With r2SCAN+rVV10, we obtain for Sb_2 on Si(111) terminated with 1 ML CH3, counted as one CH3 per top Si atom (lowest in energy among the flat-lying isomers) a r_min(Sb-Sb) within the cluster of 2.48 Å, a min. distance to a surface hydrogen atom of 3.29 Å, a Bader net charge on the supported cluster (positive = electron-deficient) of 0.02 e, a Σm_Hirshfeld over the cluster atoms (spin only) of 0.0 μB and a cluster–support adhesion energy, E_adh (gas-phase cluster fixed in the adsorbed geometry as reference, positive for binding) of 0.25 eV.
With ωB97M-V//r2SCAN+rVV10, we obtain for WF6/hydroxylated m-HfO2(-111), OH density 2.3 nm⁻² terminal and 2.3 nm⁻² bridging (molecular adsorption, coverage 0.76 nm⁻²) (remark: not checked against measurements) an energy of adsorption, negative when adsorption is favorable of -2.71 eV.
With r2SCAN+rVV10, we obtain for SrTiO3 (perovskite, 8 f.u. cell, 1 Ga in place of Ti, 1 F in place of O) (lowest-energy configuration found, zero stress, space group Pm, pseudocubic axes with a ≤ b ≤ c) (remark: not checked against measurements; its symmetry isn't settled; omits the quantum motion that keeps real SrTiO3 non-polar; includes local shifts around the defects) an average polar shift of Ti in the a direction of 0.007 Å, a b component of the average Ti polar displacement of 0.000 Å and an average polar displacement of Ti along c of 0.077 Å.
With DFT-r2SCAN, we obtain for Pca2₁ ZrO2 with 6.25% In on cation sites, compensated by vacancies on 1.56% of O sites ((111) layer strained biaxially by -2%, random alloy modelled by a single Zr30In2O63 SQS, no domain walls, long axis as 1 and polarization direction as 3, fluorite taken as the nonpolar reference) (remark: not checked against measurements) an elastic stiffness C44 of 81 GPa, an elastic stiffness C55 of 81 GPa and an elastic stiffness C66 of 111 GPa.
With PBE0-D3(BJ)//ωB97X-D3(BJ), we obtain for the gas-phase dissociation NbF4(NHMe) → NbF3(NHMe) + F (remark: not checked against measurements) a bond dissociation energy (BDE) at 0 K of 5.24 eV.
With B3LYP-D4/C-PCM, we obtain for the third intermediate in the aqueous cleavage of the Si-N bond of Si(NHSiH3)(NH2)2-NH2 (a cluster model of silicon nitride) by HF with H3O⁺ (3 further explicit waters, etchant at 1 mol/L, its parts already together, associative path; at this point: adduct) a Si-N bond distance (bond to the leaving group) of 1.862 Å, a new Si–O bond length of 1.639 Å and an angle between the newly formed bond and the leaving-group bond of 117 °.
With RPBE, we obtain for interstitial O at the Σ3 (112)[1-10] symmetric tilt grain boundary in fluorite CoSi2 (areal solute density 1/1.04 nm⁻²) (remark: not checked against measurements; the fracture surfaces are metastable) a Rice-Wang change in work of separation per solute atom, solute left in its as-cleaved position (negative if embrittling) of -1.00 eV.
Calculations on a Si atom (bonded to 2 O at 1.64 to 1.65 Å and 4 Mo at 2.55 to 2.98 Å; 2.0 Å into the amorphous SiO2 from the electrode's outer plane) in a stack of Mo(110)/a-SiO2/Mo(110) MIM structure with 1.8 added oxygen atoms per nm² with r2SCAN ΔSCF (remark: atoms' shifts narrowly missed their lab check; one small model of the interface; the stack has a lower, rebuilt form; the oxide's binding energies are probably too high) yield a Si 2p BE (vs. E_F, calibrated to one measured line) of 100.61 eV.